Simulation summary

We ran r2SCAN+rVV10 on francium terbium zinc selenide (FrTbZnSe₃) (space group Cmcm, orthorhombic) and found that its electron DOS effective mass is 0.56 m₀, its Nc at 300 K is 1.1e+19 cm^-3, its gap to the next-higher conduction band is 0.34 eV, its hole mass is 0.69 m₀, its effective hole mass for density of states calculations is 1.3 m₀ and its effective valence band density of states (300 K) is 3.5e+19 cm^-3.
When C11H6Li2N6O (space group Ima2) is calculated with r2SCAN+rVV10, the electron DOS effective mass is 5.2 m₀, the Nc at 300 K is 3e+20 cm^-3, the gap to the next-higher conduction band is 0.30 eV, the hole mass is 41 m₀, the effective hole mass for density of states calculations is 20 m₀ and the effective valence band density of states (300 K) is 2.2e+21 cm^-3.